1. germanium (111) surface, fully hydrogen-terminated with one H per top Ge atom, after adsorbing 1.6 HF per nm², 1.25 nm² cell: r²SCAN+rVV10 (remark: a rebuilt layer, which a real surface needn't reach; from a provisional projection) mean F-H ICOHP (added F bonded to 1 H) -9.07 eV, mean F-H bond order ICOBI (added F bonded to 1 H) 0.64